| Crystal | System | Method | Remark | Result |
|---|---|---|---|---|
| amorphous Al₂O₃ film surface with an areal OH density of 7.2/nm² | reaction O-H* + WF6 → O-WF5* + HF, 1.11 nm² cell | r2SCAN+rVV10 | one patch of a glass that a learned potential made; other bonds change too; the slab has a lower form | length of the new W-O bond in the product 1.81 Å |
| otherwise H-saturated Si(001)(2×1) containing rebonded SB steps | reaction CH3* + H* → CH4(g) (recombinative desorption) at the two atoms of the upper terrace's last dimer (Ge-CH3 and Ge-H), 4.73 nm² cell | RPBE//r2SCAN+rVV10 | not checked against measurements | reaction energy (to the separated products) 0.52 eV; reaction energy (to the adsorbed products, before desorption) 0.62 eV; desorption energy of the gaseous product -0.10 eV |